DFT results

tetragonal BCuS4Zn2 (space group I-4, #82) / LDA / volume 16.0 Å³ per atom
tetragonal MgZr3 (space group I4/mmm, #139), +1.5% isotropic strain within the (001) plane / EAM (force field) / energy relative to the unstrained cell 2.289 meV/atom / mean in-plane stress, positive in tension 0.889 GPa
trigonal As2Be2LiNa (space group P-3m1, #164) / PBEsol / bulk modulus 48 GPa
trigonal CHf6 (space group P-31m, #162) / PBEsol / formation energy -0.25 eV per atom
tetragonal LaNbO6Sr2 (space group I4/m, #87) / r²SCAN+D3(BJ) (remark: doubtful) / hole mass (harmonic mean over directions) 2.373 m_e
Mg2AgAlSe4 (space group I-42m), +2.4% biaxial strain in the (001) plane / HISS / volume 25.7 Å³ per atom
monoclinic Ca2Ga4S5Se3 (space group Pm, #6) / r²SCAN (remark: doubtful) / hole mass (harmonic mean over directions) 0.735 m_e
trigonal CdF6InMo (space group P312, #149) / MS-PBEl / volume 19.5 Å³ per atom
tetragonal Co2PdY3 (space group P4/mmm, #123) / r²SCAN / magnetic moment 0.20 μB per atom
orthorhombic Al2Ga2N3P (space group Pmm2, #25) / r²SCAN (remark: doubtful: the gap is so narrow that the bands may be crossed or inverted) / theoretical smallest direct gap 0.161 eV
Be4SeO3 (space group P-43m) / r²SCAN / theoretical band gap 2.10 eV
L10 AuCu (space group P4/mmm), -1.6% uniaxial strain along [001] / r²SCAN / lowest optical phonon at the zone centre (negative if imaginary) 141.2 cm⁻¹